rhombohedral CsBiS2 (cesium bismuth sulfide) [R3m], keeping the RbBiS2 lattice; WC; hole mass (harmonic mean over directions): 1.114 m_e